| Crystal | Space group | Functional | Remark | net spin moment [Bohr magnetons per atom] |
|---|---|---|---|---|
| Sr2Au3As | Imm2 | r2SCAN+rVV10 | - | 0.00 |
| Mn2Pd5Cu | I4/mmm | r²SCAN | - | 1.16 |
| rhombohedral Cu4SrAs2 | R-3m, No. 166 | r2SCAN+rVV10 | - | 0.00 |
| B20 RhGe | - | r²SCAN | - | 0.00 |
| CaAgInSe3 | Cm | r2SCAN+rVV10 | - | 0.00 |
| orthorhombic MoBiO4 | Cmcm, No. 63 | HSE06 | - | 0.08 |
| orthorhombic CuGd4LiO8 | Cmmm, No. 65 | r²SCAN | - | 0.00 |
| rhombohedral Cu5Ni3 | R-3m, No. 166 | r²SCAN | the magnetic order is undecided | 0.24 |
| orthorhombic La2Ba2O5 | Pbam, No. 55 | r²SCAN | - | 0.00 |
| monoclinic ScY7O12 | C2/c, No. 15 | r2SCAN0 | - | 0.00 |
| orthorhombic Mo2GdSiC | Cmcm, No. 63 | r²SCAN | - | 0.00 |
| CoAsS | Pca21 | r2SCAN+rVV10 | - | 0.00 |
| orthorhombic AlGa2Y6 | Pnma, No. 62 | r²SCAN | the magnetic order is undecided | 0.27 |
| AgZn2GaSe4 | I-42m | r2SCAN+rVV10 | - | 0.00 |
| cubic Co2FeSc | Fm-3m, No. 225 | r²SCAN | - | 1.26 |
| monoclinic Au2CuLa2 | C2/m, No. 12 | r²SCAN | - | 0.00 |
| monoclinic Pd5Te | C2/m, No. 12 | r2SCAN+rVV10 | - | 0.00 |
| K2PtCl6-type TcCs2Cl6 | - | r2SCAN+rVV10 | - | 0.00 |
| β-Li3PO4 | Pmn21, No. 31 | HSE06 | - | 0.00 |
| tetragonal Fe2LaGe2 | I4/mmm, No. 139 | r²SCAN | - | 1.09 |
| orthorhombic CuGeO3 | - | r2SCAN+U+rVV10 | - | 0.00 |
| pyrochlore In2Mn2O7 | - | r2SCAN+U | - | 0.55 |
| tetragonal CdMgSe2 | P-4m2, No. 115 | r2SCANh | - | 0.00 |
| monoclinic ZnCa4O5 | C2/m, No. 12 | HSE06 | - | 0.00 |
| orthorhombic AlPd4Ni | Cmmm, No. 65 | r²SCAN | - | 0.00 |
| monoclinic W2La2O9 | P21/c, No. 14 | r2SCAN+U | - | 0.00 |
| tetragonal Bi3In5 | I4/mcm, No. 140 | r²SCAN | - | 0.00 |
| tetragonal PaAs2 | P4/nmm, No. 129 | rev-vdW-DF2 | - | 0.00 |
| tetragonal SnZn2Pt5 | I4/mmm, No. 139 | r²SCAN | - | 0.00 |
| orthorhombic HfGe2 | Cmcm, No. 63 | r²SCAN | - | 0.00 |
| monoclinic W2TiO8 | C2/c, No. 15 | r2SCAN+rVV10 | - | 0.00 |
| rhombohedral Bi2GeTe4 | R-3m, No. 166 | r2SCAN+D4 | - | 0.00 |